First-principles data

compound; space group; method; energy relative to the composition-weighted average of WMoTe4 and WMoS4 in their P-6m2 forms [meV atom⁻¹]
WMoTeS3; No. 156; rVV10; 36.75